DFT results

We ran r2SCAN meta-GGA on orthorhombic CrSiZr in Pnma and found that its atomic volume is 16.4 Å3/atom. When SrAg5 in P6/mmm is calculated with r2SCAN meta-GGA, the L* is 92, the a* is 0.00, the CIELAB b* is 4 and the chroma in the CIE L*a*b* colour space is 4. We ran r2SCAN meta-GGA on orthorhombic FeMn3 in Cmcm and found that its real part of the dielectric constant at a wavelength of 633 nm is 2.6 and its imaginary permittivity ε″ at 633 nm is 27. We ran r2SCAN+U on triclinic F2MgMnO8P2V in P1 and found that its electron density-of-states effective mass is 8.3 m_0, its NC (300 K) is 6e+20 per cm³, its energy difference from the first conduction band to the next with the same spin is 0.89 eV, its mh* is 9.8 m_0, its hole DOS mass mdh is 12 m_0 and its 300 K effective density of valence-band states NV is 1e+21 per cm³. When hexagonal GaN2SbTi4 in P-6m2 is calculated with r2SCAN meta-GGA, the L* is 80, the a* is -4, the CIELAB b* is 5 and the chroma in the CIE L*a*b* colour space is 6. We ran r2SCAN meta-GGA on tetragonal FeNbPd14 in P4/mmm and found that its Js is 0.23 T and its spin polarization ratio at the Fermi level is -24 %. We ran r2SCAN meta-GGA on orthorhombic F5K2Y in Pnma and found that its electron mass parallel to the a-axis is 0.56 m_0, its electron effective mass me* along the c direction is 0.57 m_0 and its b-axis electron effective mass is 0.57 m_0. We ran r2SCAN+U+rVV10 shifted to the HSE06 gap on monoclinic Br4MnTl2 in P21/m and found that its energy at which direct absorption first reaches 1 per micrometre is 4.24 eV, its calculated optical absorption onset relative to Eg is 0.14 eV, its energy at which direct absorption first reaches 10 per micrometre is 4.48 eV, its direct-transition absorption coefficient α(589 nm) is 0.00 per μm and its limiting efficiency of a 0.5-micrometre-thick solar cell based on the direct absorption spectrum is 0.0 %.